formula; symmetry; system; method; remark; result
Zn5NiPd; P4/mmm; Al atom occupying a Ni lattice site (Al_Ni), 1 in 4; PBEsol; -; density of electronic states g(E) within roughly 0.4 eV on either side of the Fermi level 0.337 states/eV per atom
ZrTiSn2S8; P2/m; -; rVV10; -; density of electronic states g(E) within roughly 0.4 eV on either side of the Fermi level 0.212 states/eV per atom
SnCuAg2S4; I-4; -; r2SCAN+D3(BJ)-ATM+SOC; -; density of electronic states g(E) within roughly 0.4 eV on either side of the Fermi level 0.566 states/eV per atom
Pt8Ba2As; Cm; Sr atom occupying a Ba lattice site (Sr_Ba), 1 in 6; rev-vdW-DF2; -; density of electronic states g(E) within roughly 0.4 eV on either side of the Fermi level 0.531 states/eV per atom
tI32-BaGe3; -; Sr atom occupying a Ba lattice site (Sr_Ba) (12-fold site), 1 in 8; HSE06; -; density of electronic states g(E) within roughly 0.4 eV on either side of the Fermi level 0.341 states/eV per atom
Zn4PdCa2Si3; P-4m2; -; r²SCAN; -; density of electronic states g(E) within roughly 0.4 eV on either side of the Fermi level 0.299 states/eV per atom
Al5Ga; P-3m1; neutral Ga on the Al site (Ga_Al) (site 1 of 3), 24-atom cell; r²SCAN; -; density of electronic states g(E) within roughly 0.4 eV on either side of the Fermi level 0.379 states/eV per atom
cubic Laves phase Cr2Nb; -; Sb atom occupying a Cr lattice site (Sb_Cr), 1 in 16; PBEsol; -; density of electronic states g(E) within roughly 0.4 eV on either side of the Fermi level 1.019 states/eV per atom
Al2Au4Sr3; C2/m; neutral interstitial Au (Au_i), 27-atom cell; BEEF-vdW; -; density of electronic states g(E) within roughly 0.4 eV on either side of the Fermi level 0.507 states/eV per atom
Co2YSi2; I4/mmm; -; SCAN; -; density of electronic states g(E) within roughly 0.4 eV on either side of the Fermi level 0.500 states/eV per atom
Ir3CrLa2P4; P-4m2; neutral La-site vacancy (V_La), 30-atom cell; vdW-DF2; not the ground state; "density of electronic states g(E) within roughly 0.4 eV on either side of the Fermi level 0.462 states/eV per atom; spin polarization around the Fermi energy -0.82 %; largest single-site spin moment (m_max) 2.803 Bohr magnetons"
Ir3RuCa2Si4; P-4m2; -; LDA; -; density of electronic states g(E) within roughly 0.4 eV on either side of the Fermi level 0.457 states/eV per atom
A15 PdV3; -; Ti atom occupying a Pd lattice site (Ti_Pd), 1 in 8; r²SCAN; -; density of electronic states g(E) within roughly 0.4 eV on either side of the Fermi level 1.146 states/eV per atom
Ru5Fe3Ir; Imm2; -; PBEsol; -; "density of electronic states g(E) within roughly 0.4 eV on either side of the Fermi level 1.134 states/eV per atom; spin polarization around the Fermi energy -13.61 %; largest single-site spin moment (m_max) 1.856 Bohr magnetons; enthalpy of mixing ΔH_mix from the I4/mmm end members IrRu8 and IrFe8 19.53 meV/atom"
CaC6; R-3m; La substituting for Ca, 1 in 8; PBEsol; -; density of electronic states g(E) within roughly 0.4 eV on either side of the Fermi level 0.208 states/eV per atom
Ir3Co3Cr2; Fmmm; -; PBEsol+SOC; doubtful; "density of electronic states g(E) within roughly 0.4 eV on either side of the Fermi level 1.108 states/eV per atom; largest single-site spin moment (m_max) 1.896 Bohr magnetons; largest absolute orbital contribution to an atom's magnetic moment 0.076 Bohr magnetons"
Ca5Mg4Al; P4/mmm; neutral Ca vacancy (site 1 of 3), 40-atom cell; PBEsol; -; density of electronic states g(E) within roughly 0.4 eV on either side of the Fermi level 0.767 states/eV per atom
Sn3Ag12Au; Amm2; neutral Ag-site vacancy (V_Ag) (site 4 of 7), 32-atom cell; PBEsol; -; density of electronic states g(E) within roughly 0.4 eV on either side of the Fermi level 0.296 states/eV per atom
In3AgRh2La3; P31m; neutral La on the In site (La_In), 27-atom cell; r²SCAN; -; density of electronic states g(E) within roughly 0.4 eV on either side of the Fermi level 0.616 states/eV per atom
Hf2Si; I4/mcm; Zr atom occupying a Hf lattice site (Zr_Hf), 1 in 16; r²SCAN; -; density of electronic states g(E) within roughly 0.4 eV on either side of the Fermi level 0.403 states/eV per atom
Mg5Rh6Bi; C2/m; neutral Mg vacancy (site 1 of 3), 36-atom cell; r²SCAN; -; density of electronic states g(E) within roughly 0.4 eV on either side of the Fermi level 0.433 states/eV per atom
HfTe3; P2_1/m; W atom occupying a Hf lattice site (W_Hf), 1 in 8; HSE06; -; density of electronic states g(E) within roughly 0.4 eV on either side of the Fermi level 0.226 states/eV per atom
AuPt3Sb8; R-3; Sn atom occupying a Sb lattice site (Sn_Sb) (next to 1 Au, 2 Pt and 1 Sb), 1 in 16; OFR2; -; density of electronic states g(E) within roughly 0.4 eV on either side of the Fermi level 0.265 states/eV per atom
Ni2CoIr12; I4/m; -; PBEsol; -; "density of electronic states g(E) within roughly 0.4 eV on either side of the Fermi level 1.143 states/eV per atom; spin polarization around the Fermi energy -1.45 %; largest single-site spin moment (m_max) 1.164 Bohr magnetons; enthalpy of mixing ΔH_mix from the I4/m end members Ir4Ni and Ir4Co -0.092 meV/atom"
CuPdSr2As2; P-6m2; neutral Pd on the Cu site (Pd_Cu), 24-atom cell; r²SCAN; doubtful; density of electronic states g(E) within roughly 0.4 eV on either side of the Fermi level 0.376 states/eV per atom
La2Pt4Al3Si; P-4m2; neutral Pt interstitial, 30-atom cell; SCAN+rVV10; -; density of electronic states g(E) within roughly 0.4 eV on either side of the Fermi level 0.506 states/eV per atom
Al2GaLa5; I4/mcm; neutral La-site vacancy (V_La) (6-fold site), 32-atom cell; PBEsol; -; density of electronic states g(E) within roughly 0.4 eV on either side of the Fermi level 1.057 states/eV per atom
ZnNbTi2; P4/mmm; neutral Zn on the Ti site (Zn_Ti), 32-atom cell; HSE06; -; density of electronic states g(E) within roughly 0.4 eV on either side of the Fermi level 0.721 states/eV per atom
L12 GaFe3; -; Zr atom occupying a Ga lattice site (Zr_Ga), 1 in 8; AM05; -; "density of electronic states g(E) within roughly 0.4 eV on either side of the Fermi level 0.770 states/eV per atom; spin polarization around the Fermi energy -37.65 %; total spin magnetic moment of the cell 54.01 Bohr magnetons; largest single-site spin moment (m_max) 2.301 Bohr magnetons"
RuWTaTi; P4mm; Hf atom occupying a Ti lattice site (Hf_Ti), 1 in 8; HSE06; -; density of electronic states g(E) within roughly 0.4 eV on either side of the Fermi level 0.448 states/eV per atom
Nb2W3MoC6; Pmm2; P substituting for C (site 4 of 6), 16.7% P; SCAN; -; density of electronic states g(E) within roughly 0.4 eV on either side of the Fermi level 0.341 states/eV per atom
GaCu2AgS4; Pmn2_1; -; r²SCAN; -; density of electronic states g(E) within roughly 0.4 eV on either side of the Fermi level 0.662 states/eV per atom